Task: estimate the DFT (LDA) result for UGeTe (I4/mmm).
Answer: density of states within about 0.4 eV of the Fermi energy 2.166 states/eV per atom, electron spin polarization in an energy window around E_F 70.21 % and highest spin moment of any atom 1.603 Bohr magnetons
When UGeTe (I4/mmm) is measured, the ordered moment is 1.5 μB (UGeTe type, for U).

Task: estimate the r²SCAN+rVV10 result for MnGe2(1 0 0) (I4/mcm) (thickness t = 11.7 Å).
Answer: surface energy 1.55 J/m²

Q: What does DFT-HSE06 give for a Si-for-Sn substitution (Si_{Sn}) in kesterite SnZnCu2S4 (1 out of 5)?
A: The calculated largest energy gap near the Fermi level is 1.624 eV and the calculated ε(lowest unoccupied) − ε(highest occupied) is 1.624 eV.

Q: What does DFT-r2SCAN give for neutral interstitial La (La_{i}) in Bi8Zn3La4 (Fmm2) (relative to the pure elements, supercell of 30 atoms) (remark: doubtful)?
A: The defect formation energy is 1.35 eV.

Q: What does DFT-r2SCAN give for InGa4P5 (R3m)?
A: The average volume per atom is 21.3 Å3/atom.

Q: What does DFT-r2SCAN give for a (100)-cut slab of TiWTa2C4 (roughly 9 Å in thickness, outermost Ti sites occupied by Hf)?
A: The density of states within about 0.2 eV of the Fermi energy is 0.385 states/eV per atom.

Q: What does DFT-HSE06 give for Ni2SrSi2N(1 0 0) (I4/mmm) (thickness t = 3.8 Å)?
A: The density of states within about 0.2 eV of the Fermi energy is 0.394 states/eV per atom.

Task: estimate the PBEsol+DMFT result for a (10-10)-cut slab of Ga2MnMg6 (thickness: approx. 14 Å, indexing: ordered cell, substitution: In for outermost Ga).
Answer: largest screened d-shell local moment in the paramagnetic phase 3.097 Bohr magnetons and largest instantaneous d-shell magnetic moment 3.259 Bohr magnetons

Task: estimate the DFT-HSE06 result for a neutral O interstitial in Zn6S3Se2Te (P3m1) (36-atom cell, from the pure elements).
Answer: defect formation energy 0.24 eV

Q: What does LMBJ give for a Sb-for-Ga substitution (Sb_{Ga}) in ZB GaAs (x_Sb = 12.5%)?
A: The net spin magnetization integrated over the cell is 0.000 Bohr magnetons and the highest spin moment of any atom is 0.000 Bohr magnetons.

Task: estimate the DFT-r2SCAN result for Ni3PtSi2 (P4mm).
Answer: density of states within about 0.4 eV of the Fermi energy 0.230 states/eV per atom

Task: estimate the rVV10 result for Pt3V2S3Se7 (Cm).
Answer: net magnetization 0.13 μB/atom

Q: What does rMS-RPBEl give for Sn substituting for Sb in CrSbSe3 (Pnma) (1 in 8) (remark: doubtful: it includes the strain energy of another functional's geometry)?
A: The energy of substitution is 0.04 eV.

Task: estimate the optPBE-vdW result for a Zr-for-Hf substitution (Zr_{Hf}) (site 2 of 4) in ordered HfS0.75SeTe0.25 (P3m1) (x_Zr = 6.25%) (remark: doubtful: the k-mesh, or the interpolation on it, may be too coarse).
Answer: density of states within about 0.4 eV of the Fermi energy 0.176 states/eV per atom

Q: What does DFT-r2SCAN give for a K-for-Ba substitution (K_{Ba}) in ordered Ba0.5Ca0.5NiSi (P4mm) (1 out of 4)?
A: The energy of substitution is 1.17 eV.

Task: estimate the DFT-HSE06 result for Al4PtRu3(11-20) (R-3m) (thickness t = 6.3 Å) (remark: doubtful: it includes the strain energy of another functional's geometry).
Answer: surface energy 2.53 J/m²